With r2SCAN meta-GGA, we obtain for a (0001)-oriented surface of trigonal ZnIrTi (P-3m1, #164) a surface energy of 1.74 J/m2.
Calculations on TaNb4C5 (Immm) with r2SCAN meta-GGA yield a bulk modulus of 318 GPa.
Calculations on CsSmGeSe4 (P212121) with HSEsol (remark: 4f moments left out) yield a net magnetic moment of 0.00 μB/atom.
With r2SCAN+rVV10, we obtain for a (111)-oriented surface of orthorhombic calcium indium sulfide (Pnma, #62) a surface energy of 0.78 J/m2.
With r2SCAN+rVV10, we obtain for orthorhombic BiAsSe (Pnma, #62) a net magnetic moment of 0.00 μB/atom.
Calculations on orthorhombic CuLaBaTe3 (Cmcm, #63) with HSE06 hybrid DFT yield a calculated least direct gap of 1.67 eV and a calculated band gap with spin-orbit coupling of 1.16 eV.
Calculations on Fe2Ni3 (I4/mmm) with r2SCAN+rVV10 yield a shear modulus of 93 GPa and a Young's modulus of 242 GPa.
With r2SCAN meta-GGA, we obtain for hexagonal NiHf6Sb2 (P-62m, #189) a shear modulus of 78 GPa and a Young's modulus of 196 GPa.
Calculations on triclinic Ag(C4H6N2S)(NO3) (P-1, #2) with HSE06 hybrid DFT yield a calculated least direct gap of 4.19 eV and a calculated band gap with spin-orbit coupling of 4.14 eV.
With r2SCAN meta-GGA, we obtain for orthorhombic Cd5Au3Sr2 (Cmc21, #36) a bulk modulus of 57 GPa.
Calculations on beta-OsP4 (P-1) (start: r²SCAN) with G₀W₀@r2SCAN yield a least direct gap by G0W0 from r2SCAN of 2.00 eV and an excess of the least direct gap over the band gap by G0W0 from r2SCAN of 0.17 eV. In experiments on OsP4 (P-1), the band gap is 0.6 eV (h, triclinic, powder, 450 to 500 K, thermal gap, twice the resistivity activation energy, resistivity vs temperature).
With r2SCAN meta-GGA, we obtain for ZnInGaO4 (Cm) a net magnetic moment of 0.00 μB/atom.
With B3LYP, we obtain for Ba7ZnW8O32 (I-4) (no spin) a formation energy of -2.77 eV/atom.
With r2SCAN meta-GGA, we obtain for monoclinic LaLu8Y7O32 (Cm, #8) a bulk modulus of 162 GPa.
Calculations on cubic Be4TcNb (F-43m, #216) with r2SCAN meta-GGA yield a volume of 10.5 Å³/atom.
Calculations on Hf11N12 (P-1) with r2SCAN meta-GGA yield a density of 12.87 g/cm³, an energy above competing phases of -1 meV/atom, a cohesive energy of 7.45 eV/atom and a states at Fermi level of 0.22 per eV per atom.
Calculations on the (301) surface of In4PbBi4 (I4/m) with RPBE (remark: relaxed again to a volume 8% larger than its try's) yield an adsorption energy of CO by RPBE of 0.00 eV.
With r2SCAN+rVV10, we obtain for cubic Zr3SrN4 (Pm-3m, #221) a density of 6.62 g/cm³, an energy above competing phases of 263 meV/atom, a cohesive energy of 6.47 eV/atom and a states at Fermi level of 0.22 per eV per atom.
Calculations on neutral V_O in orthorhombic Ca2BiO6As (Cmc21, #36) (O-rich conditions) with r2SCAN meta-GGA yield a formation energy of 3.00 eV.
Calculations on tetragonal Cd2TeSe (I-42d, #122) with r2SCAN+rVV10 yield a formation energy of -0.61 eV/atom.
With r2SCAN+rVV10, against HSE06's band edges, we obtain for Ti_In in orthorhombic In2BaSe4 (Fddd, #70) a defect's donor level, below the conduction-band bottom of 1.07 eV, a defect's acceptor level, above the valence-band top of 2.59 eV and a defect's deepest level, from the nearer band edge of 1.07 eV.
With r2SCAN meta-GGA, we obtain for a (001)-oriented surface of orthorhombic InZnIr (Pmmm, #47) a surface energy of 1.17 J/m2.
Calculations on Ag2ZnSiSe4 (Pc) with r2SCAN+rVV10 yield a density of 5.45 g/cm³, an energy above competing phases of 12 meV/atom and a cohesive energy of 3.40 eV/atom.
Calculations on a (301)-oriented surface of sigma-phase AlNb2 with r2SCAN meta-GGA yield a work function of 3.70 eV.